crystal, case, method, remark, result
otherwise H-passivated Si(001)-(2 × 1) surface, "reaction Al(CH3)3(g) → Al(CH3)2* + CH3* (dissociative adsorption) at the two atoms of one dimer (bare Si and bare Si), 2.36 nm² cell", RPBE//r2SCAN+rVV10, not checked against measurements, E(pre-reaction complex) − E(surface) − E(gas-phase reactant) -0.10 eV; energy of reaction from isolated reactants to product -1.87 eV
"bare α-quartz SiO2(0001), closed by siloxane bridges", "reaction BCl3 → BCl2* + Cl* (dissociative adsorption), 1.44 nm² cell", RPBE//r2SCAN+rVV10, not checked against measurements, E(pre-reaction complex) − E(surface) − E(gas-phase reactant) 0.19 eV